Calculated properties

According to r2SCAN, rhombohedral MgAl3 in R-3m has an E_f of 0.04 eV per atom.
According to r²SCAN+rVV10, trigonal Ca3ThTl2Pb6 in P-3m1 has a formation energy ΔEcp relative to the most competing phases of 123 meV/atom.
At the Boltzmann equation in r²SCAN+U, with V's mass set to 112.4 level, tetragonal Fe2VF6 in P42/mnm (temperature: 300, grain: 50, mass of: V, mass: 112.4) shows an average phonon linewidth-to-frequency ratio at 300 K from the r2SCAN+U Boltzmann transport equation with the mass of one element modified of 2.18 %, a relative coherence contribution to the lattice thermal conductivity at 300 K (BTE, r2SCAN+U, mass of one element modified) of 5.43 %, a four-phonon scattering fraction for heat-carrying phonons at 300 K (BTE, r2SCAN+U, one element's mass changed) of 11.5 % and a Λ50 at 300 K (phonon BTE, r2SCAN+U, mass of one element changed) of 23.4 nm.
According to r²SCAN+rVV10, the rhombohedral Pb4TeF6 (11-20) surface in R-3m has a surface formation energy of 0.38 J/m^2.
At the r2SCAN level, the tetragonal Nb4WSi3 (101) surface in I4/mcm shows a workfunction of 4.05 eV.
At the Boltzmann equation in PET-OMat, on a structure that the potential relaxed and DFT didn't level, Fe2F5 in P-1 (temperature: 300) (remark: without scattering by spins) shows a bb component of the lattice thermal conductivity tensor at 300 K (BTE with MLIP force constants) of 1.21 W m-1 K-1 and a κL,c(300 K) from MLIP + phonon BTE of 2.02 W m-1 K-1.
According to r²SCAN+rVV10, the (100) surface of SOF2 in P21/c has a surface formation energy of 0.15 J/m^2.
According to r²SCAN+U, with HSE06's ε∞, trigonal NaCr(SeO3)2 in P3 has a maximum longitudinal piezoelectric voltage coefficient of 119.1 mV m/N, a maximum electromechanical coupling coefficient k_t² of 7.2 %, a maximum thickness-shear electromechanical coupling coefficient k² of 8.3 % and a highest thin-film figure of merit for energy harvesting (e31,f²/ε) of 1.1 GPa.